Calculated properties

With r2SCAN, we obtain for tetragonal W5Si3 in I4/mcm (W5Si3-type phase, under pure shear stress on (110) along [001]) a Cauchy shear stress τ under 21% shear deformation of 15.6 GPa, a Cauchy shear stress τ under 24.5% shear deformation of 16.7 GPa, a Cauchy shear stress τ under 25.5% shear deformation of 16.8 GPa, a Cauchy shear stress τ under 26.2% shear deformation of 16.8 GPa, a Cauchy shear stress τ under 27.1% shear deformation of 16.5 GPa and a Cauchy shear stress τ under 28% shear deformation of -0.93 GPa. With LAK with a full core hole on r2SCAN geometries, we obtain for an O atom (neighbours Ga at 1.83 Å (which has 4 O), Ga at 1.87 Å (4 O), Ga at 1.91 Å (5 O); 3.2 Å from the defect) at an O vacancy (charge +2; the missing O was bonded to 3 Ga; nearest metals Ga at 1.8 Å, Ga at 2.1 Å, Ga at 2.4 Å, Ga at 2.8 Å and Ga at 3.3 Å) in amorphous Ga2O3 (1 eV broadening, energy scale calibrated to ZnO's measured peak) (remark: such values missed their lab check; a learned potential made the glass; the structure isn't a minimum in HSE06; includes a lasting rearrangement of the glass) an O K-edge XANES onset energy at σ = 0.25 Mb of 533.07 eV, an O K-edge XAS intensity-weighted average energy (IWAE, 528–548 eV) of 539.00 eV and an O K-edge absorption peak energy (single peak) of 534.8 eV. Calculations on a random distribution of Ru on the Al sublattice of cubic Al3Sc in Pm-3m (5.8 defects per 100 lattice sites, i.e. 8% of the Al sublattice, static lattice, directionally averaged) with r2SCAN + Kubo-Greenwood on PBEsol geometries yield a ρ_0 of 114 uOhm cm and a ρ_res/c (c = defect concentration) of 20 μΩ cm per % of sites. Calculations on a shorted capacitor of wurtzite Al0.67Sc0.33N (0001) between Mo(110) electrodes (8 cation planes thick, ordered alloy with zigzag chains of the rarer cation, bcc Mo strained to fit the film, abrupt single-domain model, with 1 N removed and 1 O added for each outermost cation at its top interface, polarized away from the top interface) with r2SCAN+rVV10 (remark: not checked against measurements) yield a polarization along the film normal for the mid-film geometry at zero electric field, with respect to the layered hexagonal structure of 109.9 μC/cm2, an electric displacement D at the film center of 111.3 μC/cm2, a mid-film strain along the film normal, referenced to bulk with identical in-plane lattice constants of 0.3 % and a mean out-of-plane polar cation–anion displacement δ_z in the bulk crystal of 0.50 Å. With PBEsol ΔSCF on r2SCAN+rVV10 geometries, we obtain for an O atom (bonded to O, and to 2 Cu of the surface; one of 2 alike) of intact adsorbed O2 on bare Cu(100) (coverage 0.99 per nm²) (remark: not checked against measurements) a shift in O 1s core ionisation energy (binding energy plus adsorbate-free surface work function) relative to oxygen attached to 2 H in H2O gas of -4.54 eV. Calculations on AlI on Al/Rh-terminated RhAl(110) in the presence of preadsorbed oxygen (8.9 × 10¹⁴ atoms/cm²) (cell cross-section 1.01 nm^2) with rev-vdW-DF2 (remark: this method missed its lab check on clean surfaces; the surface itself rearranges; may include a further rebuilding of the surface) yield a binding energy to the surface (negative if bound) of -4.08 eV and a change in adsorption energy relative to the clean surface (positive = weaker binding) of -0.98 eV. Calculations on a Co substitutional on Al (CoAl) in wurtzite AlN (net charge +2 per defect, number density 1 x 10^20/cm^3, scattering by free charge carriers excluded) with r2SCAN + T-matrix and Boltzmann transport (remark: this method missed its lab check on dopants that give free carriers; the defect's scattering is probably a little low) yield an average rate of phonon scattering by defects at 2 THz from bond-stiffness changes alone of 0.12 ns⁻¹, an average rate of phonon scattering by defects at 3 THz from bond-stiffness changes alone of 0.63 ns⁻¹, an average rate of phonon scattering by defects at 4 THz from bond-stiffness changes alone of 2.0 ns⁻¹, an average rate of phonon scattering by defects at 6 THz from bond-stiffness changes alone of 13 ns⁻¹, an average rate of phonon scattering by defects at 8 THz from bond-stiffness changes alone of 64 ns⁻¹ and an average rate of phonon scattering by defects at 12 THz from bond-stiffness changes alone of 99 ns⁻¹. With r2SCAN, we obtain for a B–Te defect pair (BSi–TeSi) in diamond cubic Si (N↑ − N↓ equivalent to 0 μB at q = +1 and 1 μB at q = 0) (remark: depends on the cell's size; such values missed their lab check) a lattice relaxation energy in charge state +1, starting from the relaxed structure of charge state 0 of 0.02 eV, a dimensionless Huang–Rhys coupling constant S for the defect relaxing in charge state +1 from its charge 0 geometry of 0.52, an effective phonon frequency ħΩ for charge state +1 in the +1/0 configuration coordinate diagram of 38 meV, a lattice relaxation energy in charge state 0, starting from the relaxed structure of charge state +1 of 0.02 eV, a dimensionless Huang–Rhys coupling constant S for the defect relaxing in charge state 0 from its charge +1 geometry of 0.50 and an effective phonon frequency ħΩ for charge state 0 in the +1/0 configuration coordinate diagram of 36 meV.